First-principles data

[GGA-PBEsol] trigonal Ca2CdO3 (P-3m1, no. 164): calculated bandgap energy = 2.4 eV
[r2SCAN+D3(BJ)] tetragonal SrAuBi (I4_1md, no. 109): formation energy from the elements = -0.8 eV per atom
[GGA-PBEsol] SrIrGe2 (R-3m), +2.25% biaxial strain in the (0001) plane: calculated bandgap energy = 0.0 eV
[GGA-PBEsol] tetragonal Zr2AgSi (P4/mmm, no. 123), constrained to the Zr2AgAl lattice (remark: doubtful): intraband plasma frequency ωp (E ∥ c) = 2.801 eV